With PBE, we obtain for SnSi2Ge [R3m] a density of 4.122 g/cm3, an average nearest-neighbor distance ⟨d_NN⟩ of 2.479 Å, a length of lattice vector a of 4.128 Å, a unit-cell parameter c of 20.27 Å, a Si–neighbour distance averaged over the 4 closest atoms of 2.531 Å and a Ge–neighbour distance averaged over the 4 closest atoms of 2.482 Å.
With PBEsol, we obtain for Ag3NbTeS3 [R3m] a density of 4.937 g/cm3, an average nearest-neighbor distance ⟨d_NN⟩ of 2.431 Å, a length of lattice vector a of 8.704 Å, a unit-cell parameter c of 9.848 Å, a S–neighbour distance averaged over the 4 closest atoms of 2.455 Å and a Te–neighbour distance averaged over the 4 closest atoms of 2.723 Å.